Simulation summary

formula; space group; case; functional; remark; relative energy of adsorption ΔE_ad(H2O) − ΔE_ad(NH3) at a surface metal or metalloid ion [eV]
BaCoO2; P3121; (01-12) surface; r2SCAN+U; with the H2O and NH3 split; -1.09
K2PbO3 (potassium plumbate); P63/mcm, no. 193; (11-20) facet; r²SCAN; with the H2O and NH3 split; -0.59
Mn3WO6; R-3; (11-20) surface; r2SCAN+U; with the H2O and NH3 split; -0.43
Bi2TeO6; Cmce; (131) surface; r²SCAN; with the H2O and NH3 split; -0.34
MgTi2O5 (magnesium dititanate); C2/c, no. 15; (10-1) facet, on: cation; r2SCAN+U; with the H2O and NH3 split; -0.41
Sr4LaO(BO3)3; Cm; (010) surface, on: cation; r²SCAN; with the H2O and NH3 split; -1.14
pyrochlore gadolinium stannate; -; (211) facet; r²SCAN; with the H2O and NH3 split; -0.20